Computed values

[PBEsol] GaP (gallium monophosphide) in R3̄m, #166, +2% biaxial strain in the (11-20) plane: energy relative to the unstrained cell = 8.890 meV/atom, mean in-plane stress, positive in tension = 3.429 GPa
[PET-OMat-S (machine-learned potential)] beta-trisilicon tetranitride, +1.2% uniaxial strain along [11-20]: energy relative to the unstrained cell = 1.488 meV/atom, uniaxial stress, positive in tension = 3.785 GPa
[PBE] tetragonal hafnium dioxide, +1.5% uniaxial strain along [100]: energy relative to the unstrained cell = 1.594 meV/atom, uniaxial stress, positive in tension = 2.999 GPa
[PET-OMat-S (machine-learned potential)] Ag3CuIn4 in Pmm2, +1.5% biaxial strain in the (001) plane: energy relative to the unstrained cell = 2.131 meV/atom, mean in-plane stress, positive in tension = 1.058 GPa
[PBEsol] cubic indium monoarsenide in F4̄3m, #216, +2% uniaxial strain along [111]: energy relative to the unstrained cell = 2.833 meV/atom, uniaxial stress, positive in tension = 1.743 GPa
[GFN1-xTB (tight binding)] CoNi2Si6 in Immm, +3% uniaxial strain along [100]: energy relative to the unstrained cell = 3.008 meV/atom, uniaxial stress, positive in tension = 2.311 GPa
[r2SCAN] Ca1 Cd1 Zn10 in P6/mmm, #191, +3.6% uniaxial strain along [11-20] (remark: doubtful): energy relative to the unstrained cell = -0.361 meV/atom
[PBE] BiScO3 in R3c, -0.5% biaxial strain in the (0001) plane: energy relative to the unstrained cell = 0.599 meV/atom, mean in-plane stress, positive in tension = -1.395 GPa
[PBEsol] Be4 O7 Te1 in F4̄3m, #216, -0.5% biaxial strain in the (111) plane: energy relative to the unstrained cell = 0.713 meV/atom, mean in-plane stress, positive in tension = -2.175 GPa
[PBEsol] marcasite-type ruthenium diantimonide, +2% biaxial strain in the (001) plane: energy relative to the unstrained cell = 16.71 meV/atom, mean in-plane stress, positive in tension = 6.218 GPa
[MACE-MPA-0 (machine-learned potential)] Cu4 Ni1 in R3̄m, #166, +1.2% shear strain between [1-100] and [0001]: energy relative to the unstrained cell = 0.234 meV/atom, shear stress = 0.528 GPa
[revPBE] rutile titanium(IV) oxide in P4₂/mnm, #136, +1% uniaxial strain along [001]: energy relative to the unstrained cell = 1.188 meV/atom, uniaxial stress, positive in tension = 3.499 GPa
[PET-MAD-S 1.6 (machine-learned potential)] Ge1 Nb2 Si7 Ti6 in Pmmm, #47, +1.5% shear strain between [100] and [010]: energy relative to the unstrained cell = 0.572 meV/atom, shear stress = 0.796 GPa
[SevenNet-l3i5 (machine-learned potential)] As2 Ga2 In3 Sb3 in Cm, #8, -0.75% uniaxial strain along [100]: energy relative to the unstrained cell = 0.283 meV/atom, uniaxial stress, positive in tension = -0.388 GPa
[MACE-MPA-0 (machine-learned potential)] WReS3Se, sheet, +3% uniaxial strain in its plane, at right angles to a shortest lattice vector, other dimensions held: energy relative to the unstrained cell = -3.580 meV/atom, uniaxial stress, positive in tension = 2.819 N/m
[MACE-MPA-0 (machine-learned potential)] ordered GaSb₀.₇₅As₀.₂₅ in Cm, #8, +2% biaxial strain in the (001) plane, other dimensions held: energy relative to the unstrained cell = 7.996 meV/atom, mean in-plane stress, positive in tension = 2.166 GPa